Calculated properties

| formula | symmetry | case | functional | result |
|---|---|---|---|---|
| Ga<sub>2</sub>AsSb | P3m1 | - | PBEsol | lattice constant a 4.155 Å; lattice constant c 6.854 Å; density 5.446 g/cm³; mean distance to the nearest neighbour 2.508 Å |
| SnHfSi<sub>2</sub>O<sub>8</sub> | Pm | Pm configuration, 44% heteroatomic pairs | r2SCAN | lattice constant a 4.440 Å; lattice constant b 2.964 Å; lattice constant c 9.095 Å; density 6.678 g/cm³; mean distance to the nearest neighbour 1.857 Å |
| Ag<sub>3</sub>Ni<sub>2</sub>In | P-6m2 | - | r2SCAN | lattice constant a 2.900 Å; lattice constant c 13.00 Å; density 9.746 g/cm³; mean distance to the nearest neighbour 2.691 Å; shortest distance from In to its first shell of neighbours 2.632 Å; longest distance from In to its first shell of neighbours 2.900 Å |
| Ga<sub>6</sub>P<sub>3</sub>As<sub>2</sub>Sb | Cm | +2% (010) biaxial strain | PBEsol | lattice constant a 13.46 Å; lattice constant b 3.937 Å; lattice constant c 11.47 Å; density 4.730 g/cm³; mean distance to the nearest neighbour 2.419 Å; shortest distance from P to its first shell of neighbours 2.372 Å |